First-principles data

As on N's site next to a vacancy of N in wurtzite GaN (P63mc) (charge 0, spin 1/2, about Cs symmetry, nucleus: Ga with 3 N at 1.95 to 1.97 Å and 1 Ga at 2.61 Å, 3.21 Å from the atom with the most spin) was studied in HSE06 (remark: the isotropic part lacks core polarization), where its A_iso(⁶⁹Ga) equals 463 MHz and its ⁶⁹Ga anisotropic hyperfine parameter b (A∥ = a + 2b) equals 26.6 MHz.
Substitutional vanadium on the Ga site in monoclinic InGaZnO4 (indium gallium zinc oxide) (P2/m, No. 10) (Ga and Zn ordered in rows, charge +1, spin 1/2, about Cs symmetry, nucleus: Ga with 4 O at 1.85 to 1.87 Å, 3.23 Å from the atom with the most spin) was studied in r²SCAN on HSE06 geometries (remark: the isotropic part lacks core polarization; in a test radical the isotropic part was over 25% off the all-electron value), where its A_iso(⁶⁹Ga) equals 2.73 MHz and its ⁶⁹Ga anisotropic hyperfine parameter b (A∥ = a + 2b) equals 0.47 MHz.
Within HSE06, a complex of substitutional F on the O site and the Ga vacancy in monoclinic gallia (charge -1, spin 1/2, on the Ga site with 4 O at a mean 1.84 Å and the O site with 3 Ga at a mean 1.91 Å, about Cs symmetry, nucleus: Ga with 4 O at 1.83 to 1.87 Å, 3.23 Å from the atom with the most spin, mean of 2 alike) (remark: the isotropic part lacks core polarization) is found to have an A_iso(⁶⁹Ga) of -2.98 MHz and a ⁶⁹Ga anisotropic hyperfine parameter b (A∥ = a + 2b) of 0.42 MHz.
Within r²SCAN on HSE06 geometries, substitutional P on the Ga site in cubic gallium(III) arsenide (charge +1, spin 1/2, about C3v symmetry, nucleus: Ga with 4 As at 2.44 to 2.49 Å, 2.49 Å from the atom with the most spin, mean of 3 alike) (remark: rough, as it's sensitive to the k-mesh; the isotropic part lacks core polarization; in a test radical the isotropic part was over 25% off the all-electron value) is found to have an A_iso(⁶⁹Ga) of -17.3 MHz and a ⁶⁹Ga anisotropic hyperfine parameter b (A∥ = a + 2b) of 0.38 MHz.